Calculated properties

Q: What does r2SCAN-D4/SMD//B3LYP-D4 give for the reaction of H₃PO₄ with In(OH)₂(H₂O)–SbH₂ (model compound for InSb) that cleaves the In–Sb linkage in aqueous solution (3 additional explicit waters, etchant concentration 1 mol/L, via initial coordination of the entering group to the metal) (remark: this method missed its lab check; includes the metal's uptake of water; the metal may hold too few waters)?
A: The ΔG of the reactant complex vs. separated reactants (25 °C) is -57.2 kJ mol⁻¹, the ΔG‡(TS1) vs. separated reactants (In–O formation, 25 °C) is -32.2 kJ mol⁻¹, the free energy of intermediate 1 (bond not yet cleaved, new ligand other than water bound to the metal) at 25 °C with respect to the separated reactants is -74.2 kJ mol⁻¹, the ΔG(separated reactants → TS2) at 25 °C with 2 H transfers in TS2 is 39.9 kJ mol⁻¹, the Gibbs energy of the 2nd intermediate with respect to the infinitely separated reactants at 25 °C (bond retained, new group other than water coordinated to the metal) is -0.8 kJ mol⁻¹ and the ΔG‡ for In-Sb bond cleavage via TS3 measured from the separated reactants at 25 °C is 9.2 kJ mol⁻¹.

Task: estimate the ωB97M-V//r2SCAN+rVV10 result for MeOH adsorbed on fluorinated bixbyite Y2O3(111), with 3.1 bridging F per nm² (coverage 0.52 per nm², intact) (remark: not checked against measurements).
Answer: adsorption energy (negative if bound) -1.17 eV

Task: estimate the a collision-limit estimate on CCSD(T)//PBE0-D3(BJ) result for the gas-phase reaction GeCl3Br → GeCl2Br + Cl (remark: not checked against measurements).
Answer: common logarithm of an upper bound on the high-pressure-limit rate constant in s⁻¹ at 200 °C -22.7, common logarithm of an upper bound on the high-pressure-limit rate constant in s⁻¹ at 300 °C -15.7 and common logarithm of an upper bound on the high-pressure-limit rate constant in s⁻¹ at 400 °C -10.8

Task: estimate the binary-encounter-Bethe (BEB) theory on Hartree-Fock orbitals with an ωB97M-V threshold result for gaseous MnBr(CO)2 (name: bromodicarbonylmanganese) (remark: not checked against measurements; Hartree-Fock's electronic state may differ from DFT's).
Answer: Maxwellian-averaged ionization rate coefficient at an electron temperature of 2 eV 5.2e-16 m³/s, Maxwellian-averaged ionization rate coefficient at an electron temperature of 3 eV 3.3e-15 m³/s, Maxwellian-averaged ionization rate coefficient at an electron temperature of 5 eV 1.8e-14 m³/s and Maxwellian-averaged ionization rate coefficient at an electron temperature of 10 eV 8.5e-14 m³/s

Q: What does r2SCAN molecular dynamics give for one impact of a neutral 14.3 eV Xe atom on clean (111) surface of platinum (polar angle of incidence 45°, impact parameters of 0.97 Å and 1.34 Å with respect to two first-layer Pt atoms, surface temperature 0 K, depth counted downward from the top host atom) (remark: one trajectory, not a mean)?
A: The nearest-neighbor distance of the projectile at t = 1.3 fs is 4.41 Å, the nearest-neighbor distance of the projectile at t = 16.5 fs is 3.83 Å, the nearest-neighbor distance of the projectile at t = 30.6 fs is 3.33 Å, the nearest-neighbor distance of the projectile at t = 44.7 fs is 2.89 Å, the nearest-neighbor distance of the projectile at t = 59 fs is 2.54 Å and the nearest-neighbor distance of the projectile at t = 73.8 fs is 2.38 Å.

Q: What does HSE06 give for interstitial hydrogen near the SiO₂/Si(110) heterointerface (0.1 Å into Si, measured from interface 2, 2 Si bonds (q = +1), 1 Si bonds (q = -1)) (remark: one site in one model; its depth differs with its charge; this method missed its lab check)?
A: The energy of the +1/-1 charge transition level above the valence-band maximum of silicon is 0.76 eV, the E_CBM(Si) − ε(+1/-1) is 0.37 eV, the +1/-1 trap level above the valence band edge of amorphous SiO₂ is 4.36 eV and the E_CBM(a-SiO₂) − ε(+1/-1) is 3.12 eV.

Task: estimate the RPBE-D3//r2SCAN+rVV10 result for ClF₃ adsorbed on bare rutile-phase TiO₂(110) (coverage 0.87 per nm², reacted: split into F2Cl (on O) and F (on Ti), 1 Cl-F bond opened) (remark: not checked against measurements; depends on the slab's thickness; other products may be lower).
Answer: adsorption energy with surface reaction, referenced to the gas-phase molecule (exothermic negative) -1.42 eV

Q: What does r2SCAN-D4//PBE0-D3(BJ) give for the gas-phase reaction Hf(tBu)(NMe2)3 → Hf(NMe2)3 + tBu (remark: not checked against measurements)?
A: The enthalpy of bond dissociation at 298 K is 248.2 kJ mol⁻¹.